When the reaction Mo(cyclo[C(CHCH3)CHCHCHCHCH])* → Mo* + cyclo[C(CHCH3)CHCHCHCHCH]* on Mo(110) is calculated with harmonic transition-state theory on rev-vdW-DF2 (remark: this method missed its lab check on barriers; close to its periodic image, so may depend on the cell's size), the log10(k_1/s⁻¹), forward step, T = 200 °C is 7.0, the log10(k_1/s⁻¹), forward step, T = 300 °C is 8.1, the log10(k_1/s⁻¹), forward step, T = 400 °C is 8.9 and the log10(k_rev/s⁻¹) at 300 °C, per site at unit coverages is 6.5.

When AlHF2(a) → AlF2(a) + H(a) on the Ru(0001) facet is calculated with harmonic transition-state theory on optB88-vdW//rev-vdW-DF2 (remark: the same calculation in rev-vdW-DF2 missed its lab check on barriers), the log10(k_1/s⁻¹), forward step, T = 200 °C is 13.0, the log10(k_1/s⁻¹), forward step, T = 300 °C is 13.1, the log10(k_1/s⁻¹), forward step, T = 400 °C is 13.1, the log10(k_rev/s⁻¹) at 300 °C, per site at unit coverages is 13.0 and the log₁₀ of the surface reaction probability per collision from the gas phase at 300 °C is 0.0.